Rb3AuPb4 (space group Pmmn), (010) surface plane, terminated by half a layer of Rb over Pb, from the bulk band edges by HSE06 hybrid DFT (remark: The ionisation energy lies outside the usual range, so it may be wrong) → E_vac − E_CBM 1.0 eV
MgSi0.25Ge0.75P2 (space group I-42d), disordered solid solution by HSE06 hybrid DFT → theoretical E_g (with SOC) 2.07 eV, theoretical band gap bowing parameter 0.06 eV
Sn2S3 (space group P21/m), (001) surface plane, terminated by S over Sn, from the bulk band edges by HSE06 hybrid DFT → E_vac − E_CBM 4.9 eV [measured: Sn2S3 (Pnma): electron affinity 3.56 eV (single crystal, 300 K, XPS and IPES)]
YVO4 (space group Cmcm), point defect H_i by r²SCAN with HSE06 band edges → PL band width W(300 K) for hole capture by the 0 state 0.76 eV
ZnTa2O6 (space group P42/mnm), N on O's site, site 4f at 0.31 0.31 0 by r²SCAN with HSE06 band edges → no. of unpaired e⁻ (charge +1) 2, no. of unpaired e⁻ (charge 0) 1, no. of unpaired e⁻ (charge -1) 0.00
CuAl2-type Zr2Ni, (101) surface plane, terminated by Zr over Ni by r2SCAN meta-GGA → directionally averaged tensile surface stress 1.9 N/m
MnCo3Al2 (space group P-3m1), (10-11) surface plane, terminated by half a layer of Co over 3 Al by r2SCAN meta-GGA → workfunction 4.3 eV
Bi2O2Se (space group C2/c), point defect Bi_Se by r²SCAN+rVV10 with HSE06 band edges (remark: further charges may be stable) → (1+/3+) defect level above the top of the valence band 1.16 eV, (1+/3+) defect level below the bottom of the conduction band 0.45 eV, (1−/1+) defect level above the top of the valence band 1.23 eV, (1−/1+) defect level below the bottom of the conduction band 0.38 eV
ordered AgTe0.5S1.5 (space group Cc), point defect S_i by r²SCAN with HSE06 band edges → no. of unpaired e⁻ (charge +2) 0.00, no. of unpaired e⁻ (charge +1) 1, no. of unpaired e⁻ (charge 0) 0.00, no. of unpaired e⁻ (charge -1) 1, no. of unpaired e⁻ (charge -2) 0.00
PtVTe5 (space group Cmcm) by r²SCAN+rVV10 → ΔH_f -0.3 eV per atom
Ba2P2S6 (space group P21/c), (010) surface plane, terminated by half a layer of S over half a layer of S and P, from the bulk band edges by r²SCAN+rVV10 → IP 6.4 eV
PBr7 (space group Pnma), (011) surface plane, terminated by half a layer of Br over Br, Br, PBr, Br, Br, PBr, Br, Br, 2 Br and Br, from the bulk band edges by HSE06 hybrid DFT → IP 6.8 eV
CaH2P2O7 (space group C2/c), (112) surface, ending in H over O, O, O and H, from the bulk band edges by HSE06 hybrid DFT → E_vac − E_CBM 1.3 eV
1T-TiS2, point defect Ta_Ti by r²SCAN+rVV10 with HSE06 band edges → (0/1+) defect level above the top of the valence band 0.62 eV, (0/1+) defect level below the bottom of the conduction band 0.00 eV
double perovskite La2MgGeO6, point defect H_i by HSE06 hybrid DFT → (1−/1+) defect level above the top of the valence band 4.11 eV, (1−/1+) defect level below the bottom of the conduction band 1.88 eV
ZnNiP4O12 (space group C2/c), (001) surface plane, terminated by O over O and O, from the bulk band edges by r²SCAN+U → E_vac − E_CBM 4.5 eV
BaRhGe3 (space group I4mm), (100) surface plane, terminated by BaRhGe3 over BaRhGe3 by r2SCAN meta-GGA → directionally averaged tensile surface stress 1.3 N/m
MgMnGa4Se8 (space group P-4), (110) surface, ending in half a plane of Ga2Se4 over MgMnGa2Se4, from the bulk band edges by r²SCAN+rVV10 → IP 6.7 eV
Sc2Te3 (space group Fddd), point defect V_Sc, 16g position, fractional coordinates 0.12, 0.12, 0.37, growth environment where the defect forms most readily by r²SCAN+rVV10 with HSE06 band edges → defect formation energy E^f for a mid-gap Fermi level 0.91 eV
Pt2SnS6 (space group C2/m), point defect Sn_S, 4i site at (0.32, 0, 0.42) by r²SCAN+rVV10 with HSE06 band edges (remark: further charges may be stable) → no. of unpaired e⁻ (charge -1) 1
wurtzite AlN, (Be_Al–Li_Al) defect complex by HSE06 hybrid DFT (remark: shallow levels aren't counted) → highest thermodynamically stable charge state 1 e, minimum stable defect charge q -3 e
Ba6ZrS8 (space group Fm-3m), (100) surface plane, terminated by Ba2ZrS4 over S, from the bulk band edges by HSE06 hybrid DFT → IP 5.3 eV
ordered Sb2Se0.75S2.25 (space group P-1), point defect S_i, optimal growth conditions for forming the defect by r²SCAN+rVV10 with HSE06 band edges (remark: further charges may be stable) → formation energy in the -2 charge state with the Fermi level at the valence band maximum 3.05 eV
rock-salt CaO, neutral point defect V_Ca, Ca-rich limit by r2SCAN meta-GGA → unrelaxed formation energy E_f 10.53 eV